Computed values

amorphous InGaZnO4 cooled from the melt at 270 K/ps, O atom (bonded to 1 In, 1 Ga and 1 Zn; 3.70 Å from the defect) at an O vacancy holding two H (charge +2; as one H on metal and a hydroxyl; the missing O was bonded to 3 Zn; nearest metals Zn at 1.8 Å, Zn at 2.2 Å, Zn at 2.5 Å, Zn at 3.2 Å and In at 3.7 Å) by DFT-r2SCAN (remark: not checked against measurements; a learned potential made the glass; without the cell's charged background, about 0.2 eV higher per unit of positive charge; with the core hole its sign may differ) → O 1s binding energy shift in the initial-state approximation, relative to the O mean in the pristine film 0.13 eV, O 1s binding energy shift in the initial-state approximation, relative to the same atom without the defect -0.13 eV
wurtzite Al0.67Sc0.33N with oxygen substituted on 6.25% of anion sites and a compensating cation-vacancy concentration of 2.08% of cation sites, zero stress, single Al31Sc16N45O3 SQS, homogeneous polarization switching via the nonpolar h-BN-like phase by r2SCAN+rVV10 → volume per cation at the transition state 21.96 Å3, c/a ratio at the transition state 1.286, computed band gap Eg (at the transition state) 2.2 eV
an extra Rh atom in amorphous Al2O3, charge +2, mean over cells' lowest sites by DFT-r2SCAN (remark: this method missed its lab check; a learned potential made the glass) → distance from Rh to its nearest neighbor 2.00 angstrom
porous OSG low-k dielectric (SiCOH) with Si:CH3 = 3:2 (represented by Si27C18O45H54), one Ne atom, static structure, most stable location in one simulation box, center-to-nearest-atom distance in undisturbed glass: 2.46 Å, shortest contact: Ne···H 2.54 Å by r2SCAN+rVV10 (remark: the glass is a bond-switching model) → largest harmonic wavenumber of the guest species with the host immobilized 50 1/cm
cubic RuAl (ruthenium monoaluminide) (Pm-3m, cubic), copper diffusion via vacancies, Al sublattice, paired with V_Al, rich limits at the elemental references or the onset of spontaneous vacancy formation, other compounds not considered by DFT-r2SCAN (remark: this method missed its lab check; a structure wasn't relaxed in its final electronic state; an upper bound; the vacancy wasn't relaxed in its final electronic state; diffusion in real samples may be far faster) → Ru-rich activation energy for diffusion via equilibrium vacancies 5.58 eV, Al-rich activation energy for diffusion via equilibrium vacancies 7.01 eV
the gas-phase dissociation AlMe2(SH)⁻ → AlMe2 + SH⁻ by ωB97M-V//ωB97X-D3(BJ) (remark: not checked against measurements) → dissociation energy D_0 2.08 eV
amorphous In-Ga oxide (In:Ga = 1:5), Ga atom (neighbours O at 1.86, 1.88, 1.94, 1.97 and 2.25 Å; nearest metal Ga at 3.02 Å; 4.72 Å from the defect) at an O vacancy (charge +1; the missing O was bonded to 1 In and 2 Ga; nearest metals Ga at 1.7 Å, In at 1.9 Å, Ga at 2.3 Å, Ga at 3.2 Å and Ga at 3.4 Å) by DFT-r2SCAN (remark: a learned potential made the glass; this form is never the stable one in HSE06) → Ns↑ − Ns↓ in the atom's PAW sphere 0.003 electrons, atomic p spin population (PAW sphere) 0.003 electrons, net spin of d character in the atom's projector augmented-wave sphere 0.001 electrons
reaction Ir(acac)* → Ir(CH3C(O)CC(CH3)O)* + H* on Ir(211), acac: acetylacetonate by harmonic transition-state theory on optB88-vdW//rev-vdW-DF2 (remark: the same calculation in rev-vdW-DF2 missed its lab check on barriers) → log₁₀ of the forward rate constant kf (s⁻¹) at 200 °C 6.1, log₁₀ of the forward rate constant kf (s⁻¹) at 300 °C 7.4, log₁₀ of the forward rate constant kf (s⁻¹) at 400 °C 8.3, log10 of the backward rate constant in site⁻¹ s⁻¹ at 300 °C and unit coverages 4.4
O-deficient site (V_O) with added F close to the a-HfO2/a-InGaZnO4 interface, 6.3 Å from interface 1 on the amorphous InGaZnO4 side by DFT-HSE06 (remark: one site in one model; a nearby site is lower; a lower state of another sort isn't counted; a lower structure may be missing; not checked against measurements) → energy of reaction for passivation, atoms referenced to F2 molecules, Fermi energy at midgap of a-InGaZnO4 (negative = exothermic) -3.15 eV, reaction energy for passivating the defect with HF and liberating 1/2 H2, Fermi level at the middle of the amorphous InGaZnO4 band gap (exothermic negative) -0.24 eV
B substituting for Si at the coincidence interface of tetragonal MoSi2(110) with β-Si3N4(0001), 0.53 nm² of interface per solute atom, surface cell ratio 3:1, relative rotation 29.9°, residual Si3N4 strain 3.1% / 2.8% by DFT-r2SCAN (remark: not checked against measurements; an idealized interface, with no sites tried inside the Si3N4; may not be fully relaxed; the fracture surfaces are metastable) → free-surface segregation energy from a substitutional site in bulk MoSi2 (negative if bound), solute on the MoSi2 fracture surface -0.55 eV
gas-phase reaction Al(OtBu)3 + H2O → Al(OH)(OtBu)2 + tBuOH by transition-state theory on CCSD(T)//PBE0-D3(BJ) (remark: not checked against measurements; the saddle lies below the separated products; the reactants first form a complex; the barrier from the reactants' complex may be much higher) → log10 of the pseudo-first-order rate coefficient (s⁻¹) at 400 °C under 100 Pa of the co-reactant 6.8
second intermediate in the aqueous cleavage of the Si-H bond of Si(OH)3-H by F⁻, 3 further explicit waters, etchant at 1 mol/L, associative path; at this point: with the bond broken and a new group on the center by ωB97M-V/SMD//B3LYP-D4 → IAO charge on the central Si atom 1.98 e, IAO charge q(H) of the leaving atom -0.52 e, Si-F WBO (newly formed bond) 0.60
4H-carborundum, point defect Al(C), 4H, hex. C site, net charge -1, excl. free-carrier scattering, orientation avg. by r2SCAN + T-matrix and Boltzmann transport (remark: this method missed its lab check on dopants that give free carriers; the defect's scattering is probably a little low; rough, as it's largely extrapolated to long waves) → phonon heat conductivity for 1 × 10²¹ defects per cubic centimeter at room temperature 91.2 W/m·K
SiF4 adsorbed on Si-terminated ZrSi2(021) (axes c < a < b) by rev-vdW-DF2 (remark: this method missed its lab check) → binding energy to the surface (negative if bound) -0.21 eV, formation energy w.r.t. HF(g) + SiH4(g) + H2(g) -5.36 eV
Mo(110) with 5.4 Cl per nm² on its terrace, etch step *MoCl3 + *Cl → MoCl4(g) (the Mo is an adatom, and takes Cl from the terrace), 1.12 nm² cell by r2SCAN+rVV10 (remark: not checked against measurements; a structure isn't fully relaxed) → reaction energy with the adsorbed products as the final state -0.31 eV
amorphous Ga-Zn-O with Ga:Zn = 5:1, O atom (bonded to 3 Ga at 1.81 to 1.90 Å), non-defective cell, melt-quench realization 1 by r2SCAN with semicore states (remark: such values missed their lab check; a learned potential made the glass) → ¹⁷O QCC (C_Q) 5.57 MHz
amorphous indium gallium zinc oxide with an atomic ratio of In:Ga:Zn = 5:1:3, O atom (bonded to 2 In and 1 Ga at 1.82 to 2.13 Å), non-defective cell, melt-quench realization 4 by LAK on r2SCAN geometries (remark: such values missed their lab check; a learned potential made the glass) → ¹⁷O QCC (C_Q) 5.11 MHz
clean (100) surface of TiN, reaction MoCl5 → MoCl4* + Cl* at a full inhibitor layer of methanethiol (bound by MeSH → CH3S* + ½ H2; 6.2 per nm²), less one molecule per cell,, in-plane cell area 1.78 nm², pressure of the gas 10 Pa by transition-state theory on r2SCAN+rVV10 (remark: not checked against measurements; from a constrained structure, not a true saddle; its electronic state is in doubt; the adsorbed precursor is ionized, so this holds only at about one per cell; the rate leaves out the wait in a deeper state, so may be far too fast; the top may be a constrained point on the way into the layer; with estimated vibrations) → Arrhenius activation energy for reaction from the adsorbed state (400 °C) 0.07 eV, log10(A / s⁻¹) for the reaction from the adsorbed state at 400 °C 12.2, decadic logarithm of the rate coefficient in s⁻¹ for reaction out of the adsorbed state at 400 °C 11.7, log10(forward TOF / s⁻¹) at 400 °C, without the back reaction 4.1
an isolated pair of neutral Mn and Os atoms, lowest electronic state found, relative to the separate atoms by scalar-relativistic LDA (remark: not checked against measurements) → two-body interaction energy at 0.3 Å separation 10416.7 eV, two-body interaction energy at 0.35 Å separation 6910.7 eV, two-body interaction energy at 0.4 Å separation 4680.8 eV, two-body interaction energy at 0.45 Å separation 3262.9 eV, two-body interaction energy at 0.5 Å separation 2339.3 eV, two-body interaction energy at 0.6 Å separation 1264.7 eV
the reaction Al(N(CH3)2)3I* → Al(N(CH3)2)2I* + N(CH3)2* on Al-terminated γ-TiAl(110) by r2SCAN+rVV10//rev-vdW-DF2 (remark: this method puts whole depositions too far uphill; the slab's lower magnetic state isn't used) → ΔE of reaction with adsorbates at infinite separation -0.66 eV
xenon–hafnium neutral-atom pair in isolation, lowest-lying state found, taken as positive with the positive pole at Hf by scalar-relativistic r2SCAN → dipole moment at a separation of 2.6 Å -2.57 D, dipole moment at a separation of 2.8 Å -2.37 D, dipole moment at a separation of 3 Å -2.04 D, dipole moment at a separation of 3.25 Å -1.56 D, dipole moment at a separation of 3.5 Å -1.11 D
gaseous BiI2, name: bismuth diiodide by r2SCAN-D4//ωB97X-D3(BJ) (remark: not checked against measurements; probably a little low, as the bonds to iodine come out too short) → electron affinity (vertical) 1.97 eV, vertical detachment energy of the anion 3.29 eV
monoclinic (P21/c) ZrO2, clamped to the polar phase's (101) plane at -3% biaxial strain, in its own lowest orientation by r2SCAN+rVV10 (remark: not checked against measurements; the monoclinic phase is strongly distorted) → shortest lattice parameter of the pseudocubic cell 4.909 angstrom, second-longest pseudocubic lattice parameter 5.229 angstrom, maximum pseudocubic lattice parameter 5.479 angstrom
V_O with 2 added H near the a-HfO2/a-InGa3Zn2O8 interface, 1.0 Å from interface 1 on the amorphous HfO2 side by DFT-HSE06 (remark: one site in one model; the passivant doesn't stay bonded at the defect; this method missed its lab check) → isotropic 177Hf hyperfine splitting constant of the atom bearing the most spin density, in the +3 charge state 474.6 MHz
CH3CCH adsorbate on NbSi2(10-12), Si-terminated by RPBE//rev-vdW-DF2 (remark: the same calculation in rev-vdW-DF2 missed its lab check on binding energies) → adsorption free energy in the harmonic approximation at 200 °C and 10 Pa -0.42 eV, adsorption free energy in the harmonic approximation at 300 °C and 10 Pa -0.14 eV, adsorption free energy in the harmonic approximation at 400 °C and 10 Pa 0.13 eV
La/Ta co-doped tetragonal Hf0.5Zr0.5O2 (P42/nmc) with 6.25% La and 6.25% Ta on the cation sites, in-plane cell vectors of the polar phase's (001) plane scaled by -2% biaxial strain, own orientation of lowest energy, one special quasi-random Hf14Zr14La2Ta2O64 cell by r2SCAN+rVV10 → mean net Bader charge of La 2.15 e, mean net Bader charge of Hf 2.73 e, mean net Bader charge of Zr 2.70 e, mean net Bader charge of Ta 2.99 e, mean net Bader charge of O -1.35 e
H-elimination step cyclo[C(CH2CH3)CH2CH2CH2CH]* → cyclo[C(CH2CH3)CH2CH2CHCH]* + H* on a NiSi(111) slab with Ni/Si termination by optB88-vdW//rev-vdW-DF2 (remark: the same calculation in rev-vdW-DF2 missed its lab check) → transition-state energy relative to the adsorbed reactant 1.25 eV, apparent activation barrier, referenced to the gas-phase reactant -0.45 eV
gas-phase abstraction Ni(tmeda)Cl2 + SiH3 → Ni(tmeda)Cl + SiH3Cl, tmeda: tetramethylethylenediamine by transition-state theory with Eckart tunneling on ωB97M-V//ωB97X-D3(BJ) (ωB97X-V for some structures) (remark: not checked against measurements; in ωB97M-V at 300 °C it's limited by collisions, so only an upper bound; overstated, as the saddle lies below the reactants) → high-pressure-limit log₁₀(reaction efficiency per collision) at 100 °C 0.0, high-pressure-limit log₁₀(reaction efficiency per collision) at 200 °C 0.0, high-pressure-limit log₁₀(reaction efficiency per collision) at 300 °C 0.0, high-pressure-limit log₁₀(reaction efficiency per collision) at 400 °C 0.0
the second transition state in the aqueous cleavage of the Si-O bond of SiF3-OAs(OH)2 (a cluster model of arsenic-doped oxide) by HF2⁻, 3 further explicit waters, etchant at 1 mol/L, associative path; at this point: Si-F forms and H transfer by B3LYP-D4/C-PCM → length of the Si–O bond to the leaving group 1.672 angstrom, imaginary frequency magnitude 87 1/cm, length of the forming Si–F bond 2.429 angstrom, ∠(forming bond, bond to LG) 82 degrees
Be and Ge co-doped wurtzite AlN (16.7% and 16.7% of cation sites, respectively), σ = 0, single SQS configuration, Al32Be8Ge8N48 by DFT-PBEsol (remark: the same calculation in r2SCAN+rVV10 missed its lab check) → optical dielectric constant normal to the c-axis 4.87, high-frequency dielectric constant parallel to the c axis 5.11
sp²-bonded amorphous BN with a single Ru interstitial, charge q = +2, EF − E_VBM = Eg/2, mean of the per-cell minimum-energy sites by HSE06 on r2SCAN geometries (remark: not checked against measurements; the glass is a bond-switching model; the glass settled further in some cells) → incorporation energy relative to an isolated Ru atom -2.25 eV
amorphous indium gallium zinc oxide with an atomic ratio of In:Ga:Zn = 2:1:1, In atom (bonded to 6 O at 2.05 to 2.31 Å), non-defective cell, melt-quench realization 7 by DFT-r2SCAN (remark: such values missed their lab check, which had only other elements; a learned potential made the glass) → ¹¹⁵In quadrupolar coupling constant C_Q -293 MHz, ηQ 0.28